Simulation summary

compound	system	method	remark	result
third transition state in the aqueous cleavage of the Ge-H bond of Ge(GeH3)F2-H (a cluster model of germanium) by HF2⁻	3 further explicit waters, etchant at 1 mol/L, associative path; at this point: Ge-H breaks and H transfer	ωB97M-V/SMD//B3LYP-D4	-	WBI of the Ge–H bond to the leaving group 0.37; IAO partial charge of the central Ge 1.39 e; partial charge on the leaving hydrogen from intrinsic atomic orbital analysis -0.23 e
the second transition state in the aqueous oxidation of the Ge-H bond of GeF3-H by H2O2	3 further explicit waters, etchant at 1 mol/L, multistep oxidation; at this point: H transfer	ωB97M-V/SMD//B3LYP-D4	-	WBI of the Ge–H bond to the leaving group 0.85; IAO partial charge of the central Ge 1.55 e; partial charge on the leaving hydrogen from intrinsic atomic orbital analysis -0.14 e
second transition state in the aqueous oxidation of the Ge-H bond of Ge(SiH3)2F-H (a cluster model of SiGe) by peracetic acid	3 further explicit waters, etchant at 1 mol/L, multistep oxidation; at this point: Ge-O forms, H-O forms, Ge-H breaks and O-O breaks	ωB97M-V/SMD//B3LYP-D4	probably too high, as this functional overestimates saddles with a long O-O bond	WBI of the Ge–H bond to the leaving group 0.66; IAO partial charge of the central Ge 0.56 e; partial charge on the leaving hydrogen from intrinsic atomic orbital analysis 0.01 e; WBI of the forming Ge–O bond 0.11
second transition state in the aqueous oxidation of the Ge-H bond of GeH(GeH3)F-H (a cluster model of germanium) by HO2⁻	3 further explicit waters, etchant at 1 mol/L, multistep oxidation; at this point: H-O forms, Ge-H breaks and O-O breaks	ωB97M-V/SMD//B3LYP-D4	probably too high, as this functional overestimates saddles with a long O-O bond	WBI of the Ge–H bond to the leaving group 0.54; IAO partial charge of the central Ge 0.87 e; partial charge on the leaving hydrogen from intrinsic atomic orbital analysis -0.09 e
the first transition state in the aqueous oxidation of the Ge-H bond of GeH(GeH3)F-H (a cluster model of germanium) by HO2⁻	3 further explicit waters, etchant at 1 mol/L, multistep oxidation; at this point: Ge-O forms and 2 H transfers	ωB97M-V/SMD//B3LYP-D4	-	WBI of the Ge–H bond to the leaving group 0.94; IAO partial charge of the central Ge 0.73 e; partial charge on the leaving hydrogen from intrinsic atomic orbital analysis -0.10 e; WBI of the forming Ge–O bond 0.17
transition state in the aqueous oxidation of the Ge-H bond of GeH(GeH3)2-H (a cluster model of germanium) by H2O2	1 further explicit water, etchant at 1 mol/L, one-step oxidation; at this point: Ge-O forms, H-O forms, Ge-H breaks and O-O breaks	ωB97M-V/SMD//B3LYP-D4	probably too high, as this functional overestimates saddles with a long O-O bond	WBI of the Ge–H bond to the leaving group 0.58; IAO partial charge of the central Ge 0.19 e; partial charge on the leaving hydrogen from intrinsic atomic orbital analysis 0.06 e; WBI of the forming Ge–O bond 0.13
transition state in the aqueous cleavage of the Ge-H bond of GeH(SiH3)2-H (a cluster model of SiGe) by F⁻	3 further explicit waters, etchant at 1 mol/L, direct path with no adduct; at this point: Ge-O forms, Ge-H breaks and H transfer	ωB97M-V/SMD//B3LYP-D4	-	WBI of the Ge–H bond to the leaving group 0.04; IAO partial charge of the central Ge 0.51 e; partial charge on the leaving hydrogen from intrinsic atomic orbital analysis -0.54 e; WBI of the forming Ge–O bond 0.04
intermediate in the aqueous oxidation of the Ge-H bond of Ge(GeH3)F2-H (a cluster model of germanium) by HO2⁻	3 further explicit waters, etchant at 1 mol/L, multistep oxidation; at this point: adduct	ωB97M-V/SMD//B3LYP-D4	-	WBI of the Ge–H bond to the leaving group 0.91; IAO partial charge of the central Ge 1.06 e; partial charge on the leaving hydrogen from intrinsic atomic orbital analysis -0.10 e; WBI of the newly formed Ge–O bond 0.63
transition state in the aqueous oxidation of the Ge-H bond of GeH2(GeH3)-H (a cluster model of germanium) by peracetic acid	3 further explicit waters, etchant at 1 mol/L, one-step oxidation; at this point: Ge-O forms, H-O forms, Ge-H breaks, O-O breaks and 2 H transfers	ωB97M-V/SMD//B3LYP-D4	probably too high, as this functional overestimates saddles with a long O-O bond	WBI of the Ge–H bond to the leaving group 0.67; IAO partial charge of the central Ge 0.33 e; partial charge on the leaving hydrogen from intrinsic atomic orbital analysis 0.01 e; WBI of the forming Ge–O bond 0.12
first transition state in the aqueous cleavage of the Ge-H bond of Ge(SiH3)(OH)2-H (a cluster model of SiGe) by F⁻	3 further explicit waters, etchant at 1 mol/L, associative path; at this point: Ge-F forms	ωB97M-V/SMD//B3LYP-D4	-	WBI of the Ge–H bond to the leaving group 0.91; IAO partial charge of the central Ge 1.02 e; partial charge on the leaving hydrogen from intrinsic atomic orbital analysis -0.11 e; WBI of the forming Ge–F bond 0.12
second transition state in the aqueous cleavage of the Ge-H bond of Ge(GeH3)F2-H (a cluster model of germanium) by HF2⁻	3 further explicit waters, etchant at 1 mol/L, associative path; at this point: Ge-F forms and 2 H transfers	ωB97M-V/SMD//B3LYP-D4	-	WBI of the Ge–H bond to the leaving group 0.86; IAO partial charge of the central Ge 1.18 e; partial charge on the leaving hydrogen from intrinsic atomic orbital analysis -0.16 e; WBI of the forming Ge–F bond 0.31
first intermediate in the aqueous oxidation of the Ge-H bond of GeF3-H by peracetic acid	3 further explicit waters, etchant at 1 mol/L, multistep oxidation; at this point: adduct	ωB97M-V/SMD//B3LYP-D4	-	WBI of the Ge–H bond to the leaving group 0.88; IAO partial charge of the central Ge 1.59 e; partial charge on the leaving hydrogen from intrinsic atomic orbital analysis -0.11 e; WBI of the newly formed Ge–O bond 0.62